{"formula": "LiFeP2O7", "sg": "C2", "xc": "r²SCAN+U", "magnetic moment [μB/atom]": 0.0}
{"formula": "CaMg3Hg2Bi4", "sg": "P2/m", "xc": "r²SCAN+rVV10", "magnetic moment [μB/atom]": 0.0}
{"formula": "Y4Mg4Co7Ir", "sg": "Cmm2", "xc": "DFT-PBEsol", "remark": "the magnetic order is undecided", "magnetic moment [μB/atom]": 0.5}
{"formula": "PO", "sg": "P-3m1", "xc": "r²SCAN+rVV10", "magnetic moment [μB/atom]": 0.0}
{"formula": "Ba2Sm2ZnMn2FeO10", "sg": "P-4m2", "xc": "r²SCANh", "remark": "4f moments left out", "magnetic moment [μB/atom]": 0.0}
{"formula": "Mo4Fe4GeSi3", "sg": "Pmn2_1", "xc": "DFT-PBEsol", "magnetic moment [μB/atom]": 0.0}
{"formula": "Sn2GeAs4", "sg": "P-42c", "xc": "r²SCAN+rVV10", "magnetic moment [μB/atom]": 0.0}
{"formula": "HfNiAs2", "sg": "Pnnm", "xc": "r²SCAN+rVV10", "magnetic moment [μB/atom]": 0.0}
{"formula": "CaIn3Ge4", "sg": "P2/c", "xc": "DFT-r2SCAN", "magnetic moment [μB/atom]": 0.0}
{"formula": "MoGa2Si", "sg": "I-4", "xc": "DFT-r2SCAN", "magnetic moment [μB/atom]": 0.0}
{"formula": "TiRu2O7", "sg": "P21/c", "xc": "r²SCAN+rVV10", "magnetic moment [μB/atom]": 0.0}
{"formula": "K2ReCl2F4", "sg": "I4/mmm", "xc": "DFT-r2SCAN", "magnetic moment [μB/atom]": 0.0}
{"formula": "K2Sr6CrTi4Os3O24", "sg": "R-3m", "xc": "r²SCAN+U", "magnetic moment [μB/atom]": 0.1}
{"formula": "Sc4MoN4", "sg": "I4/m", "xc": "DFT-r2SCAN", "magnetic moment [μB/atom]": 0.0}
{"formula": "GdAsO3", "sg": "P6_3/mmc", "xc": "DFT-HSE06", "magnetic moment [μB/atom]": 0.0}
{"formula": "AuIrO4", "sg": "P2_1/c", "xc": "DFT-r2SCAN", "remark": "the magnetic order is undecided", "magnetic moment [μB/atom]": 0.1}